Simulation summary

1. H-passivated Si(100)-2×1 surface made up of H–Si–Si–H dimers, band of the Si-H stretch of SiH bonded to three Si (one mode per cell) at the reacting site before the step Si-H* + B2H6 → Si-B2H5* + H2, 1.2 nm² cell: rev-vdW-DF2 average bond length for the stretching mode 1.505 Å